DFT results

| compound | space group | functional | formation energy [eV/atom] | measured |
|---|---|---|---|---|
| Ga1 Te1 | I4/mcm, No. 140 | MACE-MPA-0 (machine-learned potential) | -0.28 | Ga1 Te1 (C2/m): formation enthalpy = -78 kJ/mol (298 K, calorimetry) |